Simulation summary

## a-In-Ga-O (cation ratio In:Ga = 2:1), In atom (bonded to 6 O at 2.09 to 2.47 Å), no defects, quench #1
r2SCAN meta-GGA results
remark: such values missed their lab check, which had only other elements; a learned potential made the glass
quadrupole coupling C_Q of ¹¹⁵In: -243 MHz
field-gradient asymmetry η: 0.58

## amorphous In-Ga-Zn oxide (In:Ga:Zn = 5:1:3), In atom (bonded to 6 O; 2.55 Å from the defect) at interstitial H (charge -1; as a hydroxyl; nearest metals Ga at 2.4 Å, Ga at 2.5 Å, In at 2.6 Å, Zn at 3.0 Å and In at 3.1 Å)
LAK on r2SCAN geometries results
remark: such values missed their lab check, which had only other elements; a learned potential made the glass; it may ionize in a larger cell; metals trap two of the electrons, and in HSE06 such forms are almost never as stable as charge +1; includes a lasting rearrangement of the glass
quadrupole coupling C_Q of ¹¹⁵In: -106 MHz

## amorphous InGaZnO_x (In/Ga/Zn molar ratio 2/1/2), In atom (bonded to 6 O at 2.10 to 2.29 Å), no defects, quench #4
HSE06 on r2SCAN geometries results
remark: such values missed their lab check, which had only other elements; a learned potential made the glass
quadrupole coupling C_Q of ¹¹⁵In: -119 MHz

## a-In-Ga-O (cation ratio In:Ga = 3:1), In atom (bonded to 6 O; 3.96 Å from the defect) at an O vacancy (charge +2; the missing O was bonded to 2 In and 1 Ga; nearest metals In at 2.1 Å, Ga at 2.4 Å, In at 2.8 Å, In at 3.1 Å and In at 3.5 Å)
HSE06 on r2SCAN geometries results
remark: such values missed their lab check, which had only other elements; a learned potential made the glass; includes a lasting rearrangement of the glass
quadrupole coupling C_Q of ¹¹⁵In: -158 MHz